MgFe₄Sn₆ (001) [I4̄2m], 9.5 Å thick layer by HISS => calculated bandgap 0.00 eV
Y4SbAsSe2 [P2/m], Ge substituting for As, 1 in 4 by r2SCAN => energy of substitution 1.13 eV
Rb₂KAt₃ [P3̄m1] by PBEsol => lowest zone-center optical phonon frequency (negative if imaginary) 31.04 cm-1
Ca₃Sn₂PbHg₃O₆Cl₆ [Cm] by MACE-MPA-0 (machine-learned potential) => incompressibility 39 GPa